RbCeCdTe3 [Cmcm, no. 63] / r2SCAN+rVV10 / electron effective mass for density of states calculations: 22 m_0 / effective DOS Nc (T = 300 K): 2.6e+21 cm^-3 / energy distance to the next-lowest conduction band with the same spin orientation: 0.00 eV / effective hole mass for density of states calculations: 29 m_0 / effective density of states in the valence band at 300 K: 4e+21 cm^-3 / E(VB) − E(VB−1) in the spin channel of the valence-band maximum: 0.00 eV
Cs3NaMo2O8 [P-3m1, no. 164] / DFT (r2SCAN) / electron effective mass for density of states calculations: 11 m_0 / effective DOS Nc (T = 300 K): 8.7e+20 cm^-3 / spacing of the two lowest CBs: 0.00 eV / hole effective mass: 9.5 m_0 / effective hole mass for density of states calculations: 11 m_0 / effective density of states in the valence band at 300 K: 9.3e+20 cm^-3
GdMoO5 [P21/c, no. 14] / DFT (r2SCAN) / electron effective mass for density of states calculations: 5.5 m_0 / effective DOS Nc (T = 300 K): 3.3e+20 cm^-3 / energy distance to the next-lowest conduction band with the same spin orientation: 0.00 eV / hole effective mass: 12 m_0 / effective hole mass for density of states calculations: 18 m_0 / effective density of states in the valence band at 300 K: 1.9e+21 cm^-3
Sr2Bi2Te5 [P-3m1, no. 164] / r2SCAN+rVV10 / electron effective mass for density of states calculations: 0.27 m_0 / effective DOS Nc (T = 300 K): 3.5e+18 cm^-3 / spacing of the two lowest CBs: 0.15 eV / hole effective mass: 0.75 m_0 / effective hole mass for density of states calculations: 0.89 m_0 / effective density of states in the valence band at 300 K: 2.1e+19 cm^-3
KTl2CrF6 [Fm-3m, no. 225] / r2SCAN+U / electron effective mass for density of states calculations: 0.76 m_0 / effective DOS Nc (T = 300 K): 1.7e+19 cm^-3 / energy distance to the next-lowest conduction band with the same spin orientation: 0.88 eV / energy distance to the bottom of the conduction band of opposite spin: 0.15 eV / hole effective mass: 12 m_0 / effective hole mass for density of states calculations: 22 m_0
KNaNpBr6 [P-31c, no. 163] / r2SCAN+rVV10 / electron effective mass for density of states calculations: 10 m_0 / effective DOS Nc (T = 300 K): 8.5e+20 cm^-3 / energy distance to the next-lowest conduction band with the same spin orientation: 0.00 eV / energy distance to the bottom of the conduction band of opposite spin: 0.61 eV / hole effective mass: 11 m_0 / effective hole mass for density of states calculations: 8.3 m_0
BaBi3Fe3TiO12 [R3] / r2SCAN+U / electron effective mass for density of states calculations: 8.6 m_0 / effective DOS Nc (T = 300 K): 6.3e+20 cm^-3 / energy distance to the next-lowest conduction band with the same spin orientation: 0.08 eV / hole effective mass: 8.9 m_0 / effective hole mass for density of states calculations: 12 m_0 / effective density of states in the valence band at 300 K: 1.1e+21 cm^-3
spinel Y2MgS4 [Fd-3m] / DFT (r2SCAN) / electron effective mass for density of states calculations: 0.47 m_0 / effective DOS Nc (T = 300 K): 8e+18 cm^-3 / spacing of the two lowest CBs: 0.41 eV / hole effective mass: 1.3 m_0 / effective hole mass for density of states calculations: 3.0 m_0 / effective density of states in the valence band at 300 K: 1.3e+20 cm^-3